According to PBEsol ΔSCF on r²SCAN+rVV10 geometries, a surface Ru atom (bonded to 9 Ru, and to N of the adsorbate; 1.2 Å below the adsorbate-free surface's top heavy atom) beside intact adsorbed BuNH2 on Ru(0001), with a quarter layer of O in hcp hollows (2×2) (coverage 0.99 per nm²) (remark: its lab check passed, but had no case like this) has a Ru 3d5/2 core-electron binding energy (CEBE) from E<sub>F</sub> on a scale anchored to one measured line of 279.75 eV and a Ru 3d5/2 binding energy shift relative to the substrate peak of -0.25 eV.
According to PBEsol ΔSCF on r²SCAN+rVV10 geometries, a surface Ru atom (bonded to 6 Al and 4 Ru, and to 2 Cl of the adsorbate; 0.2 Å above the adsorbate-free surface's top heavy atom) beside reacted GeCl4 (split into ClGe (on Ru) and 3 × Cl (on Al and Ru)) on bare RuAl (110) substrate (at a coverage of 1.00/nm²) (remark: its lab check passed, but had no case like this; its calibration, in a metal, may not carry over; other products may be lower) has a Ru 3d5/2 core-electron binding energy (CEBE) from E<sub>F</sub> on a scale anchored to one measured line of 278.92 eV.